We ran r²SCAN on Cu2Cr3TaS8 (R-3m) (spins parallel) and found that its mean atomic volume is 18 Å3/atom.

When Al3Pd4La (C2/m, monoclinic) (-2% biaxial strain in the (0001) plane) is calculated with HSE06, the DOS near E_F (about ±0.2 eV) is 0.373 states/eV per atom.

We ran rSCAN on PtPdGeSi (P4mm) and found that its DOS near E_F (about ±0.2 eV) is 0.172 states/eV per atom and its Fermi velocity averaged over the Fermi surface is 8.478 10⁵ m/s.

We ran SOGGA on ilmenite-type ZnSiO3 (R-3) (+3.6% uniaxial strain along [0001]) and found that its E(ε) − E(0) is 9.366 meV per atom and its uniaxial stress (tension positive) is 9.361 GPa.

When delafossite PdRhO2 is calculated with WC, the DOS near E_F (about ±0.2 eV) is 0.188 states/eV per atom and the Fermi velocity averaged over the Fermi surface is 4.734 10⁵ m/s.

We ran MACE-MPA-0 (machine-learned potential) on Ru6AgPt (P2/m, monoclinic) (on the lattice of CoAgRu6) and found that its Hill-averaged shear modulus G_H is 154.1 GPa, its Young's modulus E in the Hill approximation is 397.4 GPa, its polycrystalline Poisson's ratio ν (Hill average) is 0.289, its aggregate compressional wave velocity V_P is 6.215 km/s, its speed of sound (shear waves, polycrystal) is 3.384 km/s and its elastic-constant Debye temperature T_D is 466.0 K.

We ran SevenNet-0 (machine-learned potential) on Y3Si5N9O (Pbcm, orthorhombic) and found that its E_f is -1.6 eV per atom.

We ran TASK on Co3FeSc2 (R-3m, rhombohedral) (-0.8% biaxial strain in the (0001) plane) and found that its total magnetic moment per atom is 0.8 Bohr magnetons per atom.

We ran PBEsol on HgSnPb2S4 (P2/m, monoclinic) and found that its mean atomic volume is 24 Å3/atom.

When HfZnCuLiS4 (P222, orthorhombic) (-1% uniaxial strain along [010]) is calculated with PBEsol, the mean atomic volume is 20 Å3/atom.

When Ga2AuRh4Fe (P4/mmm, tetragonal) (+1.5% biaxial strain in the (001) plane) is calculated with HSE06, the total magnetic moment per atom is 0.7 Bohr magnetons per atom.

When In2AuAg2Co (P3m1, trigonal) is calculated with r²SCAN, the DOS near E_F (about ±0.2 eV) is 0.281 states/eV per atom, the spin polarization near E_F is -14.53 % and the max. atomic spin moment m_s is 1.890 Bohr magnetons.

When Sn2Fe (I4/mcm, tetragonal) (-2.4% biaxial strain in the (001) plane) is calculated with SCAN+rVV10 (remark: doubtful), the E(ε) − E(0) is 9.709 meV per atom and the mean in-plane stress σ_∥ (positive = tensile) is -5.084 GPa.

When Sc4C3 (I-43d, cubic) is calculated with r²SCAN, the theoretical minimum direct band gap is 0.578 eV.

When PbSrPBr (R3m) (+1.5% uniaxial strain along [1-100], other dimensions held) is calculated with r²SCAN, the hole effective mass (harmonic mean over directions) is 0.850 m_0.

When Al3GaP2Sb2 (Amm2, orthorhombic) is calculated with r²SCAN+D3(BJ), the lowest zone-centre optic mode frequency (negative when imaginary) is 52.47 cm⁻¹.